Simulation summary

We ran r²SCAN on monoclinic Mg2GaSbN4 (space group Pc, #7) and found that its volume is 12.9 Å³/atom.
We ran OFR2 on rhombohedral Zr4C3N (space group R-3m, #166) and found that its formation energy is -1.30 eV/atom.
We ran r²SCAN on the (10-11) surface plane of hexagonal CaZnSi (space group P-6m2, #187) (remark: on the Zn side of (10−11), next to Ca, Si and Zn) and found that its energy of H2's fragments side by side in r2SCAN is -0.81 eV.
When monoclinic Na7Al2Sb5 (space group P2_1/m, #11) is calculated with r²SCAN+rVV10, the bulk modulus is 30 GPa.